Calculated properties

We ran RPBE//r2SCAN+rVV10 on the reaction H* + H* → H2(g) (recombinative desorption) at neighbouring atoms of two dimers in one row (Si-H and Si-H) on otherwise clean germanium (001)-(2×1) surface whose top atomic layer is silicon (periodic surface cell, 2.56 nm²) (remark: not checked against measurements; a bare dimer is flat rather than buckled in some state; a state with two lone dangling bonds may have a lower, spin-polarized form) and found that its reaction energy with products at infinite separation is 1.31 eV and its reaction energy, final state = products on the surface before desorption is 1.80 eV.
When a free-standing 1.16 nm diameter [110] nanowire of cubic RhSi (space group P2₁3) (54-atom Rh₂₇Si₂₇ repeat unit, axial transport at 300 K) is calculated with RPBE on rescaled r2SCAN geometries (remark: not checked against measurements), the ballistic conductance is 2.47 G₀, the ballistic electrical conductance divided by cross-section area is 0.179 ×10¹⁵ S/m², the (G_bal/A)/(G_bal/A)_bulk is 1.72 and the ratio of electrical conductivity to that of the bulk for a common constant relaxation time is 0.762.
We ran HSE06 on orthorhombic NbIrSi (space group Pnma) (structure optimized with r2SCAN, axes chosen so that c > a > b) and found that its average carrier speed at the Fermi level is 3.99 ×10⁵ m/s.
We ran r2SCAN+rVV10 on monoclinic P21/c Hf₀.₅Zr₀.₅O₂ with 6.25% cation-site Gd doping and 1.56% of O sites vacant for charge compensation (fully relaxed, single Hf₁₅Zr₁₅Gd₂O₆₃ SQS) and found that its ⟨Z*⟩ of Gd is 3.95 e, its ⟨Z*⟩ of Hf is 5.14 e, its ⟨Z*⟩ of Zr is 5.23 e and its ⟨Z*⟩ of O is -2.59 e.
When a Hf atom (bonded to 4 O, and to 2 Cu of the surface) of intact adsorbed Hf(OMe)4 on adsorbate-free Cu (111) facet (surface coverage 1.14 nm⁻²) is calculated with PBEsol ΔSCF on r2SCAN+rVV10 geometries (remark: not checked against measurements; less sure for a transition metal in a compound), the core-level Hf 4f7/2 binding-energy shift (relative to Hf bonded to 4 O in gaseous Hf(OMe)4, after adding the adsorbate-free surface's work function) is -0.73 eV.
When a Ge–P defect pair (Ge_Si–P_Si) in quartz (SiO₂) (space group P3₂21) (charge 0, spin 1/2, about C1 symmetry, nucleus: O with 1 Si at 1.61 Å and 1 Ge at 1.83 Å, 1.83 Å from the atom with the most spin) is calculated with DD-PBE0 on HSE06 geometries (remark: this charge is never the stable one; the sign means little, as η is near 1), the nuclear quadrupole coupling constant of ¹⁷O is -4.45 MHz.
We ran HSE06 on r2SCAN geometries on a Zn atom (neighbours O at 1.93, 1.94 and 2.04 Å; H at 1.64 Å; nearest metal In at 2.75 Å; 1.64 Å from the defect) at an O vacancy holding one H (charge -1; as H on metal; the missing O was bonded to 3 In and 1 Zn; nearest metals In at 1.9 Å, Zn at 2.3 Å, In at 2.3 Å, In at 2.5 Å and In at 3.7 Å) in a-InGaZnO (In:Ga:Zn = 5:1:3) (remark: such values missed their lab check; a learned potential made the glass; it may ionize in a larger cell; metals trap two of the electrons, and in HSE06 such forms are almost never as stable as charge +1) and found that its QCC C_Q for Zn-67 is 15.8 MHz and its electric-field-gradient (EFG) asymmetry η is 0.44.
We ran PBEsol ΔSCF on HSE06 geometries on the mean line of the regular Si atoms inside the 4H-SiC in a stack of SiO₂/4H-SiC(112̄0) (remark: one small model of the interface) and found that its Si 2p binding energy relative to the 4H-SiC valence band maximum, calibrated to one measured line is 99.81 eV.
We ran B3LYP-D4/C-PCM with no outer waters on C₂H₄O₃ in aqueous solution (singlet, protonated at alcohol O and carboxyl O; ligand, in any protonation state: glycolate) and found that its bond distance d(O–H) for the H with the most positive atomic charge is 0.982 Å and its vibrational zero-point energy is 174.5 kJ/mol.
When aqueous Hf-O scission with OH⁻ as the etching species (Hf(OH)₃-OHf(OH)₃ cluster for HfO₂) (1 further explicit water, etchant at 1 mol/L, hydrolysis) is calculated with LC-ωPBE-D3(BJ)/SMD//B3LYP-D4 (remark: this method missed its lab check; the metal has fewer neighbors than in many solids, so may react far more easily than its film; the metal may hold too few waters; with so few waters the separated reactants lie too high, so the etchant seems too reactive; ωB97M-V's barriers on metals are below measured ones; forms with a further bridge, which can be much lower, were left out), the Δ‡G at 25 °C (greatest increase from the reactants or any preceding local minimum) is 58.0 kJ/mol and the log10 of the Eyring rate constant per bond (s⁻¹) at 25 °C and 1 M etchant is 2.6.
We ran rev-vdW-DF2 on the transition state for O penetration into the Al-terminated Al₃Ta(110) surface (the most weakly bound atom of an adsorbed layer of 4.3 O atoms/nm² (3 per cell), with the others left on the surface, between its most stable site up to 2.15 Å deep and that 2.15 to 5 Å deep) and found that its height h of O above the top atoms of the bare surface is -2.90 Å, its d_min(O–Al) is 1.78 Å, its shortest distance from this oxygen atom to another oxygen atom of the layer is 4.65 Å and its O Bader charge is -1.75 e.
When CH₃C(CH₃)NCHCH* → CH₃CCH₃* + CHCHN* on Si-terminated NiSi₂(111) is calculated with optB88-vdW//rev-vdW-DF2 (remark: not checked against measurements), the energy of reaction with all species adsorbed separately is 0.31 eV.
When an ordered monolayer of the alcohol C12H26O (R-OH → RO* + ½ H2, R = dodecyl) on Ru(0001) (clean surface) (surface density 5.29 molecules per nm², 1 in each cell) is calculated with r2SCAN+rVV10 on rev-vdW-DF2 geometries (remark: this kind of calculation missed its lab check; such changes were mostly too negative), the work function change upon coating is -2.12 eV.
When the band of the torsion of SiH2 bonded to Si (mixed with the rock of SiH2 bonded to Ge and Si; Ge-Si stretch of SiH2 bonded to Ge and Si; the higher in wavenumber of 2 such; one mode per cell) at the reacting site after the step Si2H6(g) → Si2H5* + H* (at the two atoms of one dimer (bare Si and bare Ge)) on bare Si(001)-2×1 (supercell cross-section 2.4 nm²) is calculated with PBEsol (remark: not checked against measurements; the product may have lower forms; rough, from few k-points), the integrated IR absorption intensity per cell, summed over both in-plane polarisations is 15 km/mol.
We ran r2SCAN+rVV10 on HF-adsorbed InP(110) (surface density 8.2 HF nm⁻², no preadsorbed species) (1.47 nm^2 surface supercell) (remark: a rebuilt layer, which a real surface needn't reach) and found that its back bonds broken per computational cell is 12.
When CFO* → CO* + F* on W(110) is calculated with rev-vdW-DF2 (remark: not checked against measurements), the energy of reaction with all species adsorbed separately is -1.20 eV.
We ran DD-PBE0 on H_O in a-InGaZnO₄ (cooling rate 270 K/ps) (site average) (remark: a learned potential made the glass; not checked against measurements; leaves out sites that trap nothing, so probably too deep for the whole film; some of its traps are shallow in r2SCAN, and may ionise in a larger cell) and found that its E_c − ε(+/-) is -0.19 eV and its thermodynamic transition level ε(+1/-1) measured downwards from the CBM, after any downhill hop in each charge state is -0.32 eV.
We ran scalar-relativistic r2SCAN on an isolated pair of neutral Rh and Xe atoms (lowest electronic state found) and found that its highest occupied molecular orbital (HOMO) energy at r = 0.35 Å is -3.95 eV, its highest occupied molecular orbital (HOMO) energy at r = 0.4 Å is -4.03 eV, its highest occupied molecular orbital (HOMO) energy at r = 0.45 Å is -4.22 eV, its highest occupied molecular orbital (HOMO) energy at r = 0.5 Å is -4.25 eV, its highest occupied molecular orbital (HOMO) energy at r = 0.6 Å is -4.35 eV and its highest occupied molecular orbital (HOMO) energy at r = 0.7 Å is -3.02 eV.
We ran r2SCAN + T-matrix and Boltzmann transport on an Er-for-C substitution in 4H-SiC (4H structure, Er displaced from the quasi-cubic C site on relaxation, defect charge +2, 1 unpaired spin, no electron-phonon scattering, defect density 1e20 cm^-3, orientationally averaged) (remark: this method missed its lab check on dopants that give free carriers; the defect's scattering is probably a little low; leaves out scattering by the defect's spin or reorientation) and found that its lattice thermal conductivity κ_L at 300 K including only the force-constant perturbation of the defect is 167 W/m·K.
When amorphous Ga-Zn-O (Ga:Zn = 1:1) containing one interstitial O₂ molecule (site next to a void, relaxing at q = 0 to triplet O₂ with one O–Zn bond of 2.39 Å and no metal bond on the other O) is calculated with HSE06 (remark: a learned potential made the glass; not checked against measurements, and a related check on crystals missed; one site in one model), the E_c − ε(0/2-) is 1.10 eV, the E_c − ε(0/-) is 0.98 eV and the E_c − ε(-/2-) is 1.21 eV.
We ran B2GP-PLYP-D3(BJ)//ωB97X-D3(BJ) on the gas-phase dissociative electron attachment e⁻ + BMe2(OMe) → BMe(OMe)⁻ + CH3 (remark: not checked against measurements) and found that its thermochemical threshold E_th(0 K) is 4.19 eV.
When a vacancy–H defect pair (V_O–Hᵢ) in monoclinic ordered Hf₀.₅Zr₀.₅O₂ (space group Pc) (-1 charge state, polar o-phase, Hf and Zr ordered on alternate (001) planes, O site with O–Hf = 2.13–2.25 Å (×2) and O–Zr = 2.13–2.26 Å (×2)) is calculated with r2SCAN (remark: such values missed their lab check, which had only other elements; the frozen core may make Hf's shifts 10 to 20% too large), the initial-state Hf 4f core-level shift ΔE_B with respect to the perfect crystal for the atom at 2.1 Å from the defect centre is -0.36 eV and the initial-state Hf 4f core-level shift ΔE_B with respect to the perfect crystal for the atom at 2.6 Å from the defect centre is -0.66 eV.
When CH2CHCHCH2 adsorbed on Si-terminated C54-TiSi2(111) is calculated with detailed balance with unit sticking on r2SCAN+rVV10//rev-vdW-DF2 (remark: the same calculation in rev-vdW-DF2 missed its lab check on binding energies), the log10(k_d/s⁻¹) for desorption at 200 °C is 4.2, the log10(k_d/s⁻¹) for desorption at 300 °C is 6.6 and the log10(k_d/s⁻¹) for desorption at 400 °C is 8.2.
When a Cl atom (bonded to 3 Ir of the surface) of the adsorbed product of the step AlCl3 → AlCl2* + Cl* on adsorbate-free Ir (111) facet (surface coverage 0.98 nm⁻²) is calculated with RPBE ΔSCF on r2SCAN+rVV10 geometries (remark: its lab check passed, but had no case like this; the product may have lower forms), the E_B(Cl 2p3/2) (E_F = 0, calibrated to one experimental line) is 198.83 eV.